Simulation summary

AlCl3 adsorbed on 4H-SiC(0001), with one H on each top Si atom, coverage 1.02 per nm², intact by ωB97M-V//r²SCAN+rVV10 (remark: not checked against measurements; counts from the monomer, though the vapour can be largely dimers) → adsorption energy E_ads (negative = exothermic) -0.50 eV
Si(nPr)Cl3 adsorbed on bare Cu(111), coverage 1.14 per nm², intact by r²SCAN+rVV10 (remark: at best metastable, as a reacted form is lower in r2SCAN+rVV10) → slab deformation energy 0.01 eV, adsorbate distortion energy 0.02 eV, interaction energy (E_int) of the distorted fragments, adsorbate and surface -0.75 eV, ΔE_c,nl on adsorption (nonlocal dispersion term) -0.55 eV
clean (0001) surface of ruthenium, reaction Hf(OiPr)4 → C12H27HfO4* + H* (by C-H scission; Hf(OiPr)4 = tetraisopropoxohafnium) at a full inhibitor layer of aniline (bound by aniline → C6H6N* + ½ H2; 1.9 per nm²), 1.57 nm² cell by r²SCAN+rVV10 (remark: not checked against measurements; an unconfirmed saddle) → transition-state energy relative to the separated reactants -1.15 eV, energy barrier with respect to the adsorbed state 0.96 eV, ΔE‡ shift of the TS level by the inhibitor (inhibited − uninhibited, best site on each) 1.65 eV
bare Ag(111), ordered monolayer of the thiol C18H38S (R-SH → RS* + ½ H2, R = octadecyl), 4.63 molecules per nm², 1 per cell by rev-vdW-DF2 (remark: this kind of calculation missed its lab check; without the metal adatoms that real thiolates bind) → adlayer thickness from the outermost atom of the uncoated surface to that of the adsorbates, disregarding hydrogen 20.5 Å